First-principles data

* B grain-boundary diffusion in fcc Cu along the Σ5 (210)[001] symmetric tilt boundary: DFT (PBEsol) (remark: the same calculation in r2SCAN missed its lab check; may depend on the cell's width) B interstitial migration barrier along [1-20] 1.54 eV
* B diffusion along the coincidence interface of Mo(110) with β-Si3N4(0001), matched at 15:2 surface cells, rotated by 19.5°, Si3N4 strained by 3.6% and 1.5%: DFT (PBEsol) (remark: the same calculation in r2SCAN missed its lab check; an idealized interface; some host atoms leave their sites in the lowest form) B interstitial migration barrier along [-111] 2.26 eV, B interstitial migration barrier along [1-12] 1.78 eV
* B diffusion along the Σ5 (001) twist grain boundary in bcc W: r2SCAN meta-GGA (remark: this method missed its lab check) B interstitial migration barrier along [310] 2.27 eV, B interstitial migration barrier along [-130] 2.27 eV
* B diffusion along the Σ7 (21-30)[0001] symmetric tilt grain boundary in hcp Ru: r2SCAN meta-GGA (remark: this method missed its lab check) B interstitial migration barrier along [0001] 1.12 eV, B interstitial migration barrier along [4-510] 2.27 eV